Simulation summary

Compound & Symmetry & Theory & Shear modulus [GPa] & Young's modulus [GPa] \\
\hline
C$_3$Y$_5$ & R-3m & r2SCAN & 36 & 91 \\
Hf$_2$N$_7$Sc$_5$ & Immm & PBEsol & 182 & 434 \\